| crystal | symmetry | system | functional | remark | result |
|---|---|---|---|---|---|
| zinc-blende GaN | F-43m | +2.4% biaxial strain in the (001) plane | LDA | - | energy relative to the unstrained cell 9.900 meV/atom; mean in-plane stress, positive in tension 5.735 GPa |
| Cu2ZnSnS4 | I-42m | (100) in-plane biaxial strain of +2.4% | PBE | - | energy relative to the unstrained cell 5.439 meV/atom |
| ordered GeS0.25Se0.75 | Pm | (001) in-plane biaxial strain of -2.4% | rev-vdW-DF2 | - | energy relative to the unstrained cell 9.262 meV/atom; mean in-plane stress, positive in tension -2.798 GPa |
| PtPd2NiSi4 | Pm | (010) in-plane biaxial strain of -2% | SevenNet-0 (machine-learned potential) | - | energy relative to the unstrained cell 2.448 meV/atom; mean in-plane stress, positive in tension -1.335 GPa |
| ordered In0.5Ga0.5N | P3m1 | -0.5% axial strain in the [0001] direction | PBEsol | - | energy relative to the unstrained cell 0.320 meV/atom; uniaxial stress, positive in tension -1.288 GPa |
| SiGe2N4 | I-42d | -1.5% biaxial strain parallel to (001), zero out-of-plane strain | PBEsol | - | energy relative to the unstrained cell 7.555 meV/atom; mean in-plane stress, positive in tension -7.398 GPa |
| Mg2GeSiO6 | R3 | (0001) in-plane biaxial strain of -2% | rigid-ion Morse (force field) | - | energy relative to the unstrained cell 12.29 meV/atom; mean in-plane stress, positive in tension -10.60 GPa |
| Ba3SrNb2O9 | P-3m1 | [1-100]–[11-20] shear strain: +2.25% | PBE | - | energy relative to the unstrained cell 1.508 meV/atom; shear stress 1.322 GPa |
| ordered Ta0.5Nb0.5Co3 | P4/mmm | +1.6% biaxial strain parallel to (001), zero out-of-plane strain | MACE-MPA-0 (machine-learned potential) | - | energy relative to the unstrained cell 9.899 meV/atom; mean in-plane stress, positive in tension 7.839 GPa |
| MoWO6 | P4/mmm | +0.5% biaxial strain in the (001) plane | PET-OMat-S (machine-learned potential) | - | energy relative to the unstrained cell 1.255 meV/atom; mean in-plane stress, positive in tension 2.808 GPa |
| WC-type MoP | - | -2.4% biaxial strain parallel to (0001), zero out-of-plane strain | PET-MAD-S 1.6 (machine-learned potential) | - | energy relative to the unstrained cell 22.57 meV/atom; mean in-plane stress, positive in tension -10.87 GPa |
| ordered Ga1.5Al0.5O3 | Cm | -1.5% biaxial strain parallel to (010), zero out-of-plane strain | PBEsol | - | energy relative to the unstrained cell 6.862 meV/atom; mean in-plane stress, positive in tension -6.896 GPa |
| ordered Zr0.75Hf0.25O2 | P-4m2 | (001) in-plane biaxial strain of +0.75% | PBE | - | energy relative to the unstrained cell 2.156 meV/atom; mean in-plane stress, positive in tension 3.997 GPa |
| CoNiGeSi | Pmn21 | -2.4% biaxial strain in the (001) plane | PET-OMat-S (machine-learned potential) | - | energy relative to the unstrained cell 11.84 meV/atom; mean in-plane stress, positive in tension -6.288 GPa |
| CaCu5-type NdPt5 | - | -1% axial strain in the [0001] direction | SevenNet-l3i5 (machine-learned potential) | - | energy relative to the unstrained cell 1.439 meV/atom; uniaxial stress, positive in tension -2.443 GPa |
| Al2SbAs | R3m | -1.6% biaxial strain in the (0001) plane | PBE | - | energy relative to the unstrained cell 5.516 meV/atom; mean in-plane stress, positive in tension -2.086 GPa |
| In2GaSb3 | Pm | -1.5% axial strain in the [001] direction | PET-OMat-S (machine-learned potential) | - | energy relative to the unstrained cell 1.559 meV/atom; uniaxial stress, positive in tension -0.965 GPa |
| orthorhombic MgSiN2 | - | (001) in-plane biaxial strain of -0.8% | PET-OMat-S (machine-learned potential) | - | energy relative to the unstrained cell 1.711 meV/atom; mean in-plane stress, positive in tension -3.207 GPa |
| ZrW2TiSi4 | Pm | +1.5% biaxial strain in the (001) plane, other dimensions held | MACE-MPA-0 (machine-learned potential) | doubtful: it relaxed to a cell whose proportions differ from the given one's by over 8% | energy relative to the unstrained cell 7.222 meV/atom; mean in-plane stress, positive in tension 4.961 GPa |
| ordered Sn0.75Ge0.25 | P-4m2 | (001) in-plane biaxial strain of -2.4% | PET-OMAD-S (machine-learned potential) | - | energy relative to the unstrained cell 6.687 meV/atom; mean in-plane stress, positive in tension -1.432 GPa |
| MgZn2O3 | Imm2 | (001) in-plane biaxial strain of +3% | PBE | - | energy relative to the unstrained cell 6.142 meV/atom; mean in-plane stress, positive in tension 2.649 GPa |
| orthorhombic tridymite (SiO2) | C2221 | +1.5% axial strain in the [010] direction | PBEsol | - | energy relative to the unstrained cell 0.693 meV/atom; uniaxial stress, positive in tension 0.991 GPa |
| Bi2Te2Se | R3m | +1.6% axial strain in the [1-100] direction | GFN1-xTB (tight binding) | - | energy relative to the unstrained cell 0.651 meV/atom; uniaxial stress, positive in tension 0.432 GPa |
| WSSe | - | sheet, +2% uniaxial strain in its plane, at right angles to a shortest lattice vector | PET-OMat-S (machine-learned potential) | - | energy relative to the unstrained cell 4.229 meV/atom; uniaxial stress, positive in tension 2.188 N/m |
| Na6S5O | P31m | (0001) in-plane biaxial strain of -1.5% | CHGNet 0.3.0 (machine-learned potential) | doubtful: it relaxed to a cell whose proportions differ from the given one's by over 8% | energy relative to the unstrained cell 0.937 meV/atom; mean in-plane stress, positive in tension -0.460 GPa |
| ordered Cd0.2Hg0.8S | I-4m2 | +1.5% axial strain in the [110] direction | LDA | - | energy relative to the unstrained cell 0.425 meV/atom; uniaxial stress, positive in tension 0.386 GPa |
| TiGe3O8 | C2/m | (010) in-plane biaxial strain of -1% | PET-OMAD-S+D3(BJ) (machine-learned potential) | - | energy relative to the unstrained cell 2.231 meV/atom; mean in-plane stress, positive in tension -3.853 GPa |
| Sb3GaSe4Te2 | - | two-dimensional crystal, biaxial in-plane strain ε = +3% | PET-OMAD-S+D3(BJ) (machine-learned potential) | - | energy relative to the unstrained cell 6.643 meV/atom; mean in-plane stress, positive in tension 1.135 N/m |
| NiCo2As2Cl2 | Cm | [010]–[001] shear strain: +2.25% | PET-OMat-S (machine-learned potential) | - | energy relative to the unstrained cell 0.632 meV/atom; shear stress 0.514 GPa |
| Mg6ZnO7 | R-3m | +0.5% biaxial strain in the (11-20) plane | rigid-ion Morse (force field) | - | energy relative to the unstrained cell 0.503 meV/atom; mean in-plane stress, positive in tension 1.694 GPa |
| Ti3Mo3Co7 | R3m | +1.5% biaxial strain in the (11-20) plane | EAM (force field) | - | energy relative to the unstrained cell 5.229 meV/atom; mean in-plane stress, positive in tension 3.993 GPa |
| InGa5SbAs5 | P3m1 | (0001) in-plane biaxial strain of -1% | PBEsol | - | energy relative to the unstrained cell 2.330 meV/atom; mean in-plane stress, positive in tension -1.440 GPa |